Simulation summary

* elementary reaction SiH3Cl* → SiH2Cl* + H* on Si-terminated WSi2(112) (tetragonal phase) at a preadsorbed Si coverage of 14.5 nm⁻², 1.24 nm² cell: harmonic transition-state theory on rev-vdW-DF2 (remark: this method missed its lab check on clean surfaces' barriers; the surface itself rearranges; the layer rearranges into a lower form than its reference; the search may have missed a lower arrangement of the layer) reactive sticking coefficient at 300 °C (log10) -1.4
* TiI4* dissociation into TiI3* and I* on Al-terminated Al3Ti(110) with 17.1 preadsorbed H atoms per nm², 1.4 nm² cell: harmonic transition-state theory on optB88-vdW//rev-vdW-DF2 (remark: the same calculation in rev-vdW-DF2 missed its lab check on clean surfaces' barriers; the search may have missed a lower arrangement of the layer; may be too fast, as any rise to the separated fragments isn't counted) log10 of the unblocked reaction probability per gas-surface encounter at 300 °C (no blocking by the layer) 0.0
* reaction CoCp(CO)2* → CoCp(CO)* + CO* on Co/Si-terminated CoSi(100) precovered with 15.4 H per nm², 1.56 nm² cell: harmonic transition-state theory on RPBE//rev-vdW-DF2 (remark: the barrier may be too high, as the path starts above the reactants' lowest state; may be too fast, as any rise to the separated fragments isn't counted) log10 of the unblocked reaction probability per gas-surface encounter at 300 °C (no blocking by the layer) -17.1
* H stripping from AlH3(N(CH3)3)* to AlH2(N(CH3)3)* + H* on Ru(0001) precovered with 11.8 F per nm², 1.02 nm² cell: harmonic transition-state theory on optB88-vdW//rev-vdW-DF2 (remark: the same calculation in rev-vdW-DF2 missed its lab check on clean surfaces' barriers; the saddle has no imaginary mode on a rigid slab; any barrier to entering the layer is left out; the saddle is mainly another motion than the bond's breaking; may be too fast, as any rise to the separated fragments isn't counted) log10 of the unblocked reaction probability per gas-surface encounter at 300 °C (no blocking by the layer) 0.0
* decomposition of SiHCl3* to SiCl3* + H* over Ni/Si-terminated NiSi(111) in the presence of coadsorbed PF3 (2.6 nm⁻²), 1.16 nm² cell: harmonic transition-state theory on RPBE//rev-vdW-DF2 (remark: may be too fast, as any rise to the separated fragments isn't counted) log10 of the unblocked reaction probability per gas-surface encounter at 300 °C (no blocking by the layer) -19.2
* reaction Co(tmeda)Cl2* → Co(CH3N(CH3)CH2CHN(CH3)CH3)Cl2* + H* on Si-terminated CoSi2(111) precovered with 8.1 H per nm², 1.49 nm² cell, tmeda: tetramethylethylenediamine: harmonic transition-state theory on rev-vdW-DF2 (remark: this method missed its lab check on clean surfaces' barriers; the layer has a lower arrangement that the search missed; the barrier may be too low, as DFT didn't follow the whole path; may be too fast, as any rise to the separated fragments isn't counted) log10 of the unblocked reaction probability per gas-surface encounter at 300 °C (no blocking by the layer) -0.1
* chd* → cyclo[CH2CHCHCHCHCH]* + H* over molybdenum (110) precovered with 8.0 chlorine atoms per nm², 1.12 nm² cell, chd: 1,3-cyclohexadiene: harmonic transition-state theory on RPBE//rev-vdW-DF2 (remark: the barrier may be too low, as DFT didn't follow the whole path; may be too fast, as any rise to the separated fragments isn't counted) log10 of the unblocked reaction probability per gas-surface encounter at 300 °C (no blocking by the layer) -20.9
* reaction Ni(iPr-dad)2* → Ni(iPr-dad)* + iPr-dad* on Al/Ni-terminated NiAl(110) precovered with 0.6 iPr-dad per nm², 1.64 nm² cell, iPr-dad: 1,4-diisopropyl-1,4-diazabutadiene: harmonic transition-state theory on RPBE//rev-vdW-DF2 (remark: the path may rise further; any barrier to entering the layer is left out; only an estimate, as no saddle converged; may be too fast, as any rise to the separated fragments isn't counted) log10 of the unblocked reaction probability per gas-surface encounter at 300 °C (no blocking by the layer) -33.5
* reaction Cu(dmap)2* → Cu(CH3N(CH2)CH2CH(CH3)O)(dmap)* + H* on Al/Cu-terminated θ-CuAl2(101), dmap: 1-dimethylamino-2-propoxide: harmonic transition-state theory on r2SCAN+rVV10//rev-vdW-DF2 (remark: the same calculation in rev-vdW-DF2 missed its lab check on barriers; it probably has a faster way to split) reactive sticking coefficient at 300 °C (log10) 0.0
* RuO4* → RuO3* + O* on Ru/Si-terminated CsCl-type RuSi(110) with 12.3 O/nm² preadsorbed, 0.97 nm² cell: harmonic transition-state theory on RPBE//rev-vdW-DF2 (remark: the layer has a lower arrangement that the search missed; the barrier may be too high, as the path starts above the reactants' lowest state; the surface itself rearranges; the layer rearranges into a higher form than its reference, and a lower one may exist; the search may have missed a lower arrangement of the layer; may include a further rebuilding of the surface; any barrier to entering the layer is left out; an earlier saddle may be higher; may be too fast, as any rise to the separated fragments isn't counted) log10 of the unblocked reaction probability per gas-surface encounter at 300 °C (no blocking by the layer) 0.0
* reaction Pt(CH3)3(Cp)* → Pt(cyclo[CCHCHCHCH])(CH3)3* + H* on Si-terminated PtSi(011) (axes b < a < c) precovered with 17.7 Pt per nm², 1.58 nm² cell: harmonic transition-state theory on r2SCAN+rVV10//rev-vdW-DF2 (remark: the same calculation in rev-vdW-DF2 missed its lab check on clean surfaces' barriers; the surface itself rearranges; may be too fast, as any rise to the separated fragments isn't counted) reactive sticking coefficient at 300 °C (log10) 0.0
* fragmentation of surface-bound Nb(CH3)3Cl2 into Nb(CH3)2Cl2 and CH3 adsorbates on Si-terminated NbSi2(10-12) after preadsorption of 7.8 × 10¹⁴ Cl atoms/cm², 1.53 nm² cell: harmonic transition-state theory on optB88-vdW//rev-vdW-DF2 (remark: the same calculation in rev-vdW-DF2 missed its lab check on clean surfaces' barriers; the layer has a lower arrangement that the search missed; the surface itself rearranges; any barrier to entering the layer is left out; DFT didn't follow the whole path; may be too fast, as any rise to the separated fragments isn't counted) log10 of the unblocked reaction probability per gas-surface encounter at 300 °C (no blocking by the layer) -5.9
* the reaction HCOOH* → HCOO* + H* on Rh(111) precovered with 1.9 (MeCp) per nm², 1.57 nm² cell: harmonic transition-state theory on RPBE//rev-vdW-DF2 (remark: any barrier to entering the layer is left out) log10 of the unblocked reaction probability per gas-surface encounter at 300 °C (no blocking by the layer) -6.3
* AlCl* → Al* + Cl* on Al/Rh-terminated RhAl(110) with 7.9 P/nm² preadsorbed, 1.01 nm² cell: harmonic transition-state theory on optB88-vdW//rev-vdW-DF2 (remark: the same calculation in rev-vdW-DF2 missed its lab check on clean surfaces' barriers; the layer has a lower arrangement that the search missed; the barrier may be too high, as the path starts above the reactants' lowest state; the surface itself rearranges; counts from the reactant's rearranged layer; the top may be too high, as its layer is in a higher form than the reactant's; the search may have missed a lower arrangement of the layer) reactive sticking coefficient at 300 °C (log10) -2.6
* the reaction HCOOH* → HCO* + OH* on Ir(211) precovered with 1.6 (Cp) per nm², 1.82 nm² cell: harmonic transition-state theory on r2SCAN+rVV10//rev-vdW-DF2 (remark: the same calculation in rev-vdW-DF2 missed its lab check on clean surfaces' barriers; any barrier to entering the layer is left out) log10 of the unblocked reaction probability per gas-surface encounter at 300 °C (no blocking by the layer) 0.0
* the reaction AlH(CH3)2* → Al(CH3)2* + H* on Al/Co-terminated CoAl(110) precovered with 6.6 CH3 per nm², 0.91 nm² cell: harmonic transition-state theory on rev-vdW-DF2 (remark: this method missed its lab check on clean surfaces' barriers) log10 of the unblocked reaction probability per gas-surface encounter at 300 °C (no blocking by the layer) 0.0
* reaction Ni(CH2CHCH2)(Cp)* → Ni(Cp)* + CH2CHCH2* on Ni-terminated δ-Ni2Si(100) (axes b < a < c) precovered with 4.8 I per nm², 1.05 nm² cell: harmonic transition-state theory on RPBE//rev-vdW-DF2 (remark: a lower path may have been missed; DFT didn't follow the whole path; may be too fast, as any rise to the separated fragments isn't counted) log10 of the unblocked reaction probability per gas-surface encounter at 300 °C (no blocking by the layer) -24.5
* SiCl2SiCl3–Cl bond-breaking step Si2Cl6* → SiCl2SiCl3* + Cl* on Si-terminated NiSi2(111) with 5.2 CO nm⁻² preadsorbed, 1.15 nm² cell: harmonic transition-state theory on RPBE//rev-vdW-DF2 (remark: the surface itself rearranges; may be too fast, as any rise to the separated fragments isn't counted) log10 of the unblocked reaction probability per gas-surface encounter at 300 °C (no blocking by the layer) -26.7
* fragmentation of surface-bound SiH3CH3 into CH3 and SiH3 adsorbates on Si-terminated TaSi2(10-12) after preadsorption of 6.5 × 10¹⁴ I atoms/cm², 1.53 nm² cell: harmonic transition-state theory on optB88-vdW//rev-vdW-DF2 (remark: the same calculation in rev-vdW-DF2 missed its lab check on clean surfaces' barriers; the barrier may be far too high, as the path may not begin at the reactant's lowest pose; the surface itself rearranges; the search may have missed a lower arrangement of the layer; only an estimate, as no saddle converged) log10 of the unblocked reaction probability per gas-surface encounter at 300 °C (no blocking by the layer) -21.5
* reaction ScCp2Cl* → ScCpCl* + (Cp)* on Al/Sc-terminated Al3Sc(111) precovered with 2.5 (Cp) per nm², 2.03 nm² cell: harmonic transition-state theory on optB88-vdW//rev-vdW-DF2 (remark: the same calculation in rev-vdW-DF2 missed its lab check on clean surfaces' barriers; the path may rise further; a lower path may have been missed; only an estimate, as no saddle converged; may be too fast, as any rise to the separated fragments isn't counted; DFT didn't follow the whole path) log10 of the unblocked reaction probability per gas-surface encounter at 300 °C (no blocking by the layer) -5.0
* RuF5* → RuF4* + F* on Al-terminated RuAl(100) with 11.2 F nm⁻² preadsorbed, 1.07 nm² cell: harmonic transition-state theory on rev-vdW-DF2 (remark: this method missed its lab check on clean surfaces' barriers; the surface itself rearranges; the layer rearranges into a higher form than its reference, and a lower one may exist; any barrier to entering the layer is left out) log10 of the unblocked reaction probability per gas-surface encounter at 300 °C (no blocking by the layer) 0.0
* the reaction SiH3N(CH3)2* → SiH2N(CH3)2* + H* on Si-terminated IrSi(011) (axes b < a < c) precovered with 5.1 F per nm², 1.57 nm² cell: harmonic transition-state theory on r2SCAN+rVV10//rev-vdW-DF2 (remark: the same calculation in rev-vdW-DF2 missed its lab check on clean surfaces' barriers; any barrier to entering the layer is left out; only an estimate, as no saddle converged; may be too fast, as any rise to the separated fragments isn't counted) log10 of the unblocked reaction probability per gas-surface encounter at 300 °C (no blocking by the layer) 0.0
* surface step IrCl(CO)3(ads) → IrCl(CO)2(ads) + CO(ads) on Al/Ir-terminated IrAl(110) with a preadsorbed CH3CH(CH2)CH3 coverage of 2.0 nm⁻², 1.02 nm² cell: harmonic transition-state theory on optB88-vdW//rev-vdW-DF2 (remark: the same calculation in rev-vdW-DF2 missed its lab check on clean surfaces' barriers; may be too fast, as any rise to the separated fragments isn't counted; further bonds break past the saddle) log10 of the unblocked reaction probability per gas-surface encounter at 300 °C (no blocking by the layer) 0.0